{"compound": "bare Ru(0001)", "system": "S atom (in CH3O2S; bonded to 2 O and C, and to Ru of the surface) of reacted MeSO3H (split into CH3O2S (on Ru) and OH (on Ru)), coverage 0.99 per nm²", "method": "r2SCAN ΔSCF on r2SCAN+rVV10 geometries", "remark": "its lab check passed, but had no case like this; other products may be lower", "S 2p3/2 BE (vs. EF, one-point calibration to experiment) [eV]": 166.25}
{"compound": "pristine p(2×2)-reconstructed Si(100) with buckled dimers", "system": "S atom (in OS; bonded to O, and to Si of the surface) of reacted SOCl2 (split into OS (on Si) and 2 × Cl (on Si)), areal coverage of 0.85 per square nanometer", "method": "r2SCAN ΔSCF on r2SCAN+rVV10 geometries", "remark": "its lab check passed, but had no case like this; other products may be lower; less sure, as electrons probably drifted into a level that the hole pulls down", "BE(S 2p3/2) relative to E_vac of the surface prior to adsorption (single-line experimental calibration) [eV]": 167.73}
{"compound": "gaseous butanethiol (BuSH)", "system": "S atom (bonded to H and C), molecule in isolation", "method": "HSE06 ΔSCF on r2SCAN+rVV10 geometries", "binding energy Eb of the sulfur 2p3/2 level with respect to the vacuum level on a scale anchored to one measured peak [eV]": 169.07, "S 2p3/2 core-level shift with respect to S bound to 2 H atoms in gaseous H2S [eV]": -1.13}
{"compound": "amorphous Al2O3 with 7.2 OH per nm²", "system": "S atom (in CH3O3S; bonded to 3 O and C) of reacted MeSO3H (split into CH3O3S (on Al) and H (on O)), coverage 0.90 per nm²", "method": "PBEsol ΔSCF on r2SCAN+rVV10 geometries", "remark": "its lab check passed, but had no case like this; one small patch, and a learned potential made the glass; the surface is metastable, as it has a lower form; other products may be lower", "BE(S 2p3/2) relative to E_vac of the surface prior to adsorption (single-line experimental calibration) [eV]": 173.60}
{"compound": "gaseous methanethiol (MeSH)", "system": "S atom (bonded to H and C), molecule in isolation", "method": "HSE06 ΔSCF on r2SCAN+rVV10 geometries", "binding energy Eb of the sulfur 2p3/2 level with respect to the vacuum level on a scale anchored to one measured peak [eV]": 169.47, "S 2p3/2 core-level shift with respect to S bound to 2 H atoms in gaseous H2S [eV]": -0.73}
{"compound": "bare Co(0001) surface", "system": "S atom (bonded to H and C, and to 2 Co of the surface) of intact adsorbed MeSH, areal coverage of 1.19 per square nanometer", "method": "RPBE ΔSCF on r2SCAN+rVV10 geometries", "remark": "its lab check passed, but had no case like this; at best metastable, as a reacted form is lower", "S 2p3/2 BE (vs. EF, one-point calibration to experiment) [eV]": 163.92}
{"compound": "Si(001)–SiO2 interface", "system": "added S atom (bonded to 1 H at 1.34 Å and 1 Si at 2.12 Å with an angle of 91°; 2.7 Å into the amorphous SiO2 from the interface) at a Si dangling bond (backed by three O) with added SH (charge 0; 3.3 Å into the amorphous SiO2 from the interface) in a stack", "method": "r2SCAN ΔSCF on HSE06 geometries", "remark": "atoms' shifts narrowly missed their lab check; one small model of the interface", "Si-VBM-referenced S 2p3/2 binding energy Eb with single-line calibration to experiment [eV]": 163.31}
{"compound": "clean a-InGaZnO4 slab", "system": "S atom (bonded to H and C, and to Ga of the surface) of intact adsorbed EtSH, areal coverage of 0.86 per square nanometer", "method": "HSE06 ΔSCF on r2SCAN+rVV10 geometries", "remark": "its lab check passed, but had no case like this; one small patch, and a learned potential made the glass; at best metastable, as a reacted form is lower", "BE(S 2p3/2) relative to E_vac of the surface prior to adsorption (single-line experimental calibration) [eV]": 169.58}
{"compound": "hydroxylated monoclinic HfO2(-111), with 2.3 terminal OH and 2.3 bridging OH per nm²", "system": "S atom (bonded to H and C, and to Hf of the surface; donating an H bond to O) of intact adsorbed HexSH, coverage 0.76 per nm²", "method": "HSE06 ΔSCF on r2SCAN+rVV10 geometries", "remark": "its lab check passed, but had no case like this", "BE(S 2p3/2) relative to E_vac of the surface prior to adsorption (single-line experimental calibration) [eV]": 168.33}
{"compound": "bare Cu(111) surface", "system": "S atom (in C2H5S; bonded to C, and to 2 Cu of the surface) of the adsorbed product of the step EtSH → SEt* + H* (EtSH dissociates at a bond to H), areal coverage of 1.14 per square nanometer", "method": "RPBE ΔSCF on r2SCAN+rVV10 geometries", "remark": "its lab check passed, but had no case like this; the product may have lower forms", "S 2p3/2 BE (vs. EF, one-point calibration to experiment) [eV]": 161.73}
{"compound": "bare C54-TiSi2(001)", "system": "S atom (bonded to H and C, and to Ti of the surface) of intact adsorbed EtSH, coverage 0.64 per nm²", "method": "r2SCAN ΔSCF on r2SCAN+rVV10 geometries", "remark": "its lab check passed, but had no case like this; the thin slab distorts; the surface is metastable, as it has a lower form", "S 2p3/2 BE (vs. EF, one-point calibration to experiment) [eV]": 163.95}
{"compound": "(101) surface of α-cristobalite SiO2 with a single-silanol density of 4.9 nm⁻²", "system": "S atom (in C2H7HfO2S; bonded to H and Hf; accepting an H bond from O) of the adsorbed product of the step O-Hf(OMe)3* + H2S → O-Hf(OMe)2(SH)* + MeOH (earlier: Hf(OMe)4 monomer binds at O-H and loses OMe as MeOH), areal coverage of 0.61 per square nanometer", "method": "PBEsol ΔSCF on r2SCAN+rVV10 geometries", "remark": "its lab check passed, but had no case like this; the product may have lower forms", "BE(S 2p3/2) relative to E_vac of the surface prior to adsorption (single-line experimental calibration) [eV]": 168.05}